Computed values

r2SCAN gives Al4Au4Y3 in Immm a permittivity at 633 nm (ε1) of -6.2 and a permittivity at 633 nm (ε2) of 10.
r2SCAN gives SnSr in Cmcm a permittivity at 633 nm (ε1) of 12 and a permittivity at 633 nm (ε2) of 19.